{"formula": "TiZr2Zn3", "sg": "No. 123", "xc": "HSE", "remark": "without LO-TO splitting", "highest optical phonon frequency at Γ [cm⁻¹]": 235}